Simulation summary

r2SCAN+rVV10 run on a-SiO2 with an OH site density of 4.1 sites/nm², reaction O-H* + CoCp2 → O-Co(C5H5)* + CpH (CoCp2 = bis(cyclopentadienyl)cobalt) at a full inhibitor layer of (dimethylamino)trimethylsilane (bound by SiMe3(NMe2) + H* → SiC3H9* + C2H7N; 2.8 per nm²), less one molecule per cell,, 1.45 nm² surface unit cell (remark: not checked against measurements; one patch of a glass that a learned potential made; the slab has a lower form) finished: apparent activation energy relative to the separated reactants = 0.81 eV, E_a from the adsorbed state = 1.53 eV, inhibitor-induced shift in transition-state energy (inhibited minus uninhibited surface, each at its best site) = 0.79 eV, energy of the adsorbed products relative to the separated reactants = 0.13 eV, reaction energy from the separated reactants to the separated products = 1.16 eV